According to r²SCAN with semicore states, an O atom (bonded to 2 In and 1 Zn at 1.95 to 2.07 Å) in low-density amorphous InGaZnO4 (5.24 g/cm³) (defect-free, quenched sample 1) (remark: such values missed their lab check; a learned potential made the glass) has a ¹⁷O C_Q of 5.06 MHz.